| formula | symmetry | method | result |
|---|---|---|---|
| Sc3WRu4 | P4/mmm, #123 | DFT (r2SCAN) | resistivity from phonons at 300 K (in the basal plane) 6.685 μΩ cm; resistivity from phonons at 300 K (along c) 43.18 μΩ cm; electron-phonon coupling constant λ 0.332; electrons' mean free path at 300 K 20.77 nm |
| Mg3Pd4Al2 | P-3m1, #164 | PET-MAD-S 1.6 (machine-learned potential) | elastic constant C44 43.64 GPa; Poisson's ratio (Hill average) 0.327; longitudinal speed of sound in a polycrystal 4.962 km/s; transverse speed of sound in a polycrystal 2.514 km/s; elastic Debye temperature 337.4 K |